At the DFT-HSE06 level, monoclinic ordered CsLiSe0.5S0.5 (No. 12) shows a V/N of 33.7 Å^3/atom.